Ge(100)-2×1:H, with a single H on every dimer atom, reaction Ge-H* + SiMe3(NMe2) → Ge-NMe2* + SiHMe3 (SiMe3(NMe2) = (dimethylamino)trimethylsilane), surface cell area 1.28 nm² by rev-vdW-DF2//r²SCAN+rVV10 (remark: r2SCAN+rVV10 missed its lab check on barriers) => activation barrier (from the adsorbed state) 1.48 eV, transition-state energy (relative to the separated reactants) 1.04 eV
unsupported (100) thin film of I41/amd anatase TiO<sub>2</sub> with a thickness of 8 metal-atom layers, clean slab with optimized in-plane lattice vectors, areas as cleaved by r²SCAN+rVV10 (remark: not checked against measurements) => surface energy (mean of both faces) 0.95 J/m², magnitude of the difference between its faces' vacuum levels 0.00 eV
the gas-phase reaction Hf(CH3)2Cp2 + Si(NH2)4 → Hf(NHSi(NH2)3)(CH3)Cp2 + CH4, second reactant: a molecular model of an amino group; surface modeled: silicon nitride by r²SCAN-D4//ωB97X-D3(BJ) (remark: not checked against measurements) => activation enthalpy at 298 K (from separated reactants, singlet path) 52.4 kJ/mol
substitutional nitrogen impurity (N_O) in amorphous In-Ga-Zn-O of composition In:Ga:Zn = 3:2:1, first coordination shell of the O site before defect formation: Ga 1.88 Å, Zn 1.98 Å, In 2.36 Å, In 2.58 Å by r²SCAN (remark: a learned potential made the glass; not checked against measurements, and a related check on crystals missed; one site in one model) => transition level above valence band (+1/-1) 0.52 eV
oxygen vacancy with incorporated sulfur near the interface between amorphous HfO<sub>2</sub> and the amorphous InGaZn<sub>4</sub>O<sub>7</sub> beneath it, a-InGaZn<sub>4</sub>O<sub>7</sub> side of interface 1, d = 0.6 Å by HSE06 (remark: one site in one model; a nearby site is lower; a lower state of another sort isn't counted; includes a wider rearrangement of the stack; a lower structure may be missing; not checked against measurements) => passivation reaction energy (negative if exothermic) exchanging atoms with orthorhombic S8 (Fermi level at mid-gap of amorphous InGaZn4O7) -1.59 eV, passivation reaction energy (negative if exothermic) from H2S, releasing H2 (Fermi level at mid-gap of amorphous InGaZn4O7) -1.16 eV
a-InGaZnO (In:Ga:Zn = 1:4:1), O atom (bonded to 3 Ga; 3.62 Å from the defect) at interstitial H (charge +1; as a hydroxyl; nearest metals In at 2.4 Å, Ga at 2.5 Å, Ga at 2.6 Å, Ga at 2.8 Å and Ga at 3.0 Å) by LAK on r²SCAN geometries (remark: such values missed their lab check; a learned potential made the glass) => quadrupole coupling C_Q of ¹⁷O 4.96 MHz
rutile TiO2 with 2 Al for Ti and 1 O vacancy in 8 formula units, lowest arrangement found, (001) film at +2% biaxial strain, space group Cm, the ideal rutile cell's axes a ≤ b, single domain at 0 K and fixed strain by LDA (remark: the same calculation in r2SCAN+rVV10 missed its lab check; undoped rutile TiO2 comes out much too soft) => lowest principal static permittivity 26.7, middle principal static permittivity 31.0, highest principal static permittivity 74.6
monoclinic HfO2 (space group P21/c), F on O's site, charge +1, on the O site with 3 Hf at 2.04 to 2.14 Å, atom: Hf with 6 O at 2.04 to 2.22 Å and 1 F at 2.18 Å, 2.2 Å from the defect by r²SCAN => Bader charge of Hf (ground state) 2.67 e, change in the Bader charge of Hf (from the perfect crystal) 0.02 e
CoSi<sub>2</sub> (space group Fm-3m), free-standing (111) nanofilm (thickness 1.84 nm), 18 atomic planes, both surfaces ending in Si 0.77 Å above the adjacent Co plane as cut by r²SCAN => relaxed interlayer spacing (layers 1 and 2 from the top) 0.657 Å, relaxed interlayer spacing (layers 2 and 3 from the top) 0.774 Å, relaxed interlayer spacing (layers 3 and 4 from the top) 1.515 Å
bare Ru(0001), reaction HfCl4 → HfCl3* + Cl* at a full inhibitor layer of benzaldehyde (bound by benzaldehyde → C7H5O* + ½ H2; 2.5 per nm²), less one molecule per cell,, 1.57 nm² cell, gas at 10 Pa by transition-state theory on optB88-vdW//r²SCAN+rVV10 (remark: not checked against measurements; an unconfirmed saddle; other bonds change too; the inhibitors move aside, over an unknown barrier; with estimated vibrations) => log10 of the reverse rate constant in s⁻¹ (250 °C) 2.5
InGaZnO<sub>4</sub> in the amorphous phase, In atom (bonded to 6 O; 3.85 Å from the defect) at an O vacancy (charge +2; the missing O was bonded to 3 In and 1 Zn; nearest metals In at 2.2 Å, Zn at 2.3 Å, In at 2.4 Å, In at 2.6 Å and Ga at 3.1 Å) by r²SCAN (remark: such values missed their lab check, which had only other elements; a learned potential made the glass) => quadrupole coupling C_Q of ¹¹⁵In 303 MHz, field-gradient asymmetry η 0.84
bare W(110), reaction [C5H14NSi]* + HfCp2Cl2 → Cl* + [C5H14NSi]Hf(C5H5)2Cl* (HfCp2Cl2 = dichlorobis(cyclopentadienyl)hafnium) at a full inhibitor layer of (dimethylamino)trimethylsilane (bound by SiMe3(NMe2) → SiC5H14N* + ½ H2; 2.0 per nm²), 1.48 nm² cell, gas at 10 Pa by transition-state theory on optB88-vdW//r²SCAN+rVV10 (remark: not checked against measurements; the top may be a constrained point on the way into the layer; with estimated vibrations) => log10 of the rate constant of the reaction from the adsorbed state in s⁻¹ (250 °C) 1.2
gaseous methoxytrimethylsilane (SiMe3(OMe)), C atom (bonded to 3 H and O), isolated molecule by PBEsol ΔSCF on r²SCAN+rVV10 geometries => core-level C 1s binding energy (from the vacuum level, calibrated to one measured line) 292.07 eV, core-level C 1s binding-energy shift (relative to C bonded to 4 H in gaseous CH4) 1.23 eV
amorphous In-Ga-Zn oxide (In:Ga:Zn = 4:1:1), H atom (of a hydroxyl; nearest O at 0.993 and 1.77 Å; its O has Ga at 2.00 Å (which has 6 O), In at 2.18 Å (6 O), In at 2.51 Å (6 O)) at interstitial H (charge +1; as a hydroxyl; nearest metals Ga at 2.4 Å, In at 2.6 Å, In at 2.6 Å, In at 2.9 Å and Ga at 3.2 Å) by HSE06 on r²SCAN geometries (remark: such values missed their lab check, which had only other elements; a learned potential made the glass) => quadrupole coupling C_Q of ²H 0.211 MHz, field-gradient asymmetry η 0.04
gaseous CuHF⁺, singlet, rearranged, cation of: fluorohydridocopper by ωB97X-D3(BJ) => Hirshfeld charge on the Cu atom 0.81 e, Hirshfeld charge on the H atom 0.30 e, Hirshfeld charge on the F atom -0.11 e
B2 YCd (space group Pm-3m), r2SCAN structure by HSE06 => mean Fermi velocity 6.24 ×10⁵ m/s